{"formula": "Ag3CuF6", "sg": "P-1", "xc": "r²SCAN+U", "volume [Å^3/atom]": 13.3}
{"formula": "FeZrBr6", "sg": "C2/c", "xc": "r²SCAN+U+rVV10", "volume [Å^3/atom]": 29.4}
{"formula": "Ba(O2)F", "sg": "Cm", "xc": "DFT-r2SCAN", "volume [Å^3/atom]": 16.8}
{"formula": "Cs2LiNpI6", "sg": "R-3m", "xc": "r²SCAN+U", "volume [Å^3/atom]": 45.4}
{"formula": "ZrCuAgAl", "sg": "F-43m", "xc": "DFT-r2SCAN", "volume [Å^3/atom]": 16.5}
{"formula": "NbNiB3", "sg": "Cmcm", "xc": "DFT-r2SCAN", "volume [Å^3/atom]": 8.8}
{"formula": "BaGdCuTeSe2", "sg": "Cmcm", "xc": "r²SCAN+rVV10", "volume [Å^3/atom]": 28.4}
{"formula": "BaRhSn", "sg": "P4/nmm", "xc": "DFT-r2SCAN", "volume [Å^3/atom]": 29.1}
{"formula": "Ca3Ga3Si", "sg": "C2/m", "xc": "DFT-r2SCAN", "volume [Å^3/atom]": 23.5}
{"formula": "NpV2PoO8", "sg": "Cm", "xc": "r²SCAN+U", "volume [Å^3/atom]": 14.3}
{"formula": "ZrAsH", "sg": "P-6m2", "xc": "DFT-r2SCAN", "volume [Å^3/atom]": 13.9}
{"formula": "Na3Cr3VSe8", "sg": "R-3m", "xc": "DFT-r2SCAN", "volume [Å^3/atom]": 21.8}